When In$_{3}$Ga$_{2}$P$_{5}$ (space group R3m, rhombohedral) (-3% biaxial strain in the (0001) plane) is calculated with DFT (PBEsol), the calculated E$_{g}$ is 0.65 eV.